Calculated properties

Mo2IrRh5 (Amm2), neutral Mo-on-Rh antisite (Mo(Rh)) (site 2 of 3), relative to the pure elements, supercell of 32 atoms
functional: SOGGA
remark: doubtful: it includes the strain energy of another functional's geometry
energy of formation: 0.1 eV

Cd10SSe5Te4 (P1), I substitutional on Te (I(Te)) (site 1 of 4), 1 of 8 replaced
functional: DFT (PBEsol)
substitution energy E_sub: 0.1 eV